The step along [-12-10] (that of faces tilted towards (0001)) on the (10-11) surface of Co in P63/mmc (unreconstructed, terrace ending in a close pair of planes, one layer high, from the vicinal (30-34) surface with terraces 14.5 Å wide, second lowest-energy edge termination in PBEsol, whose least coordinated atom is Co with 7 neighbours) was studied in GGA-PBEsol, where its lowering of the step energy by relaxation (per period) equals 68 meV, its number of missing neighbours per period (within 2.92 Å, beyond the terraces') equals 1.44, its step period equals 2.45 Å and its step height equals 1.87 Å.